HSE06 on r2SCAN geometries predicts that an In atom (bonded to 5 O; to 6 O without the defect; 2.69 Å from the defect) at an O vacancy (charge +2; the missing O was bonded to 3 In and 1 Zn; nearest metals Zn at 2.1 Å, In at 2.4 Å, In at 2.6 Å, In at 2.7 Å and Zn at 2.8 Å) in a-In-Zn-O (cation ratio In:Zn = 1:1) (remark: such values missed their lab check, which had only other elements; a learned potential made the glass; the sign means little, as η is near 1) has a ¹¹⁵In quadrupolar coupling constant C_Q of -179 MHz.
r²SCAN gives a Ga atom (with a share of the trapped electrons; neighbours O at 1.93, 1.94 and 2.00 Å; nearest metal In at 2.63 Å; 1.86 Å from the defect) at an O vacancy (charge 0; the missing O was bonded to 1 In and 2 Ga; nearest metals Ga at 1.9 Å, In at 2.2 Å, Ga at 3.0 Å, In at 3.0 Å and Zn at 3.5 Å) in amorphous InGaZnO₄ (remark: such values missed their lab check; a learned potential made the glass; includes a lasting rearrangement of the glass; the sign means little, as η is near 1) a ⁷¹Ga quadrupole coupling C_Q (eQV_zz/h) of 18.9 MHz and an asymmetry parameter η of the electric field gradient tensor of 0.86.
PBE0-D3(BJ)/SMD//B3LYP-D4 with no outer waters predicts that the aqueous conversion of [MoF2(OH)3(H2O)]⁻ (distorted octahedral, triplet) to [MoF2(OH)3]⁻ (trigonal bipyramidal, triplet) (balanced by liquid water) (remark: not checked against measurements) has a change in standard Gibbs free energy at 25 °C of -16.5 kJ/mol.
HSE06 predicts that C on N's site next to interstitial O in beta-Si3N4 in P63/m (in its lowest form at each charge) (remark: not checked against measurements) has an acceptor ionization energy (1-/0) of 1.41 eV, a ∂(ε(0/-1) − E_VBM)/∂P of -6 meV/GPa and a d(E_C − E_T)/dp, 0/-1 level of 20 meV/GPa.